Q: What does DFT (PBEsol) give for Ru$_2$NdCP [Cmcm, no. 63]?
A: The magnetic moment is 0.64 μB per atom.